Calculated properties

We ran DFT-r2SCAN on Y4Pd15Bi (P4/mmm) and found that its minimum Pd–Pd interatomic distance is 2.87 Å, its minimum yttrium–palladium bond distance d$_{min}$ is 2.87 Å and its minimum palladium–bismuth bond distance d$_{min}$ is 2.88 Å.

We ran DFT-r2SCAN on NaCuHfTeSe2 (Cmcm) and found that its ΔH$_f$ is -1.1 eV atom⁻¹.

We ran DFT-r2SCAN on Ba2CuF6 (Cmce) and found that its bulk-to-shear modulus ratio is 2.56, its v$_l$ is 3.99 km s⁻¹, its transverse sound velocity is 2.02 km s⁻¹, its average sound speed v$_{avg}$ is 2.27 km s⁻¹, its Debye temperature is 273 K and its glass limit of κ$_{lat}$ is 0.73 W/m·K.

When AgVO3·H2O (Pnma) is calculated with r2SCAN+SOC, the spin-orbit-induced spin splitting in the valence band is 0.00 meV, the coefficient α of the SOC-induced valence-band spin splitting is 0.00 eV Å, the spin splitting Δ$_{CB}$ is 0.00 meV and the CB spin-splitting coefficient α is 0.00 eV Å.

When CaCd$_2$ (Imma) is calculated with DFT-r2SCAN, the Cd 4d PDOS per atom integrated over occupied states is 10 and the Cd 4d-band center vs. E$_F$ (occupied states) is -9.05 eV.

We ran r2SCAN+rVV10 on Nd$_2$(XeF$_2$)$_5$(AsF$_6$)$_6$ (C2/m) and found that its bulk-to-shear modulus ratio is 2.70, its v$_l$ is 2.58 km s⁻¹, its transverse sound velocity is 1.29 km s⁻¹, its average sound speed v$_{avg}$ is 1.44 km s⁻¹, its Debye temperature is 169 K and its glass limit of κ$_{lat}$ is 0.45 W/m·K.

We ran DFT-r2SCAN on Ba4GeSb (C2/c) and found that its theoretical electronic band gap is 0.0 eV.

We ran r2SCAN+U on TlMoF$_4$ (C2/c) and found that its average QTAIM charge of Tl is 0.88 e, its average QTAIM charge of Mo is 2.19 e and its average QTAIM charge of F is -0.77 e.

When Cu$_2$SiTe$_2$Se (Cmc2$_1$) is calculated with DFT-r2SCAN, the ΔE(VB1–VB2) is 0.25 eV.

When GdP (Fm-3m) is calculated with DFT-r2SCAN, the interband ε$_2$ at 3 eV is 8.0 and the interband ε$_2$ at 5 eV is 8.3.

When AgMgPt$_2$O$_6$ (Cmmm) is calculated with DFT-r2SCAN, the ΔE to next VB (same spin) is 0.74 eV.

When Hf6MoPd (I4/mmm) is calculated with DFT-r2SCAN, the N_5d(E$_F$) of Hf in states/(eV·Hf atom) is 1.03, the N_4d(E$_F$) of Mo in states/(eV·Mo atom) is 0.96 and the N_4d(E$_F$) of Pd in states/(eV·Pd atom) is 0.52.